Computed values

KGdCuO3 [C2/m] by DFT-r2SCAN => formation energy -2.23 eV/atom
Br$_{7}$Ge$_{2}$Rb$_{3}$ [P2$_{1}$/c] by r²SCAN+rVV10 => formation energy -1.33 eV/atom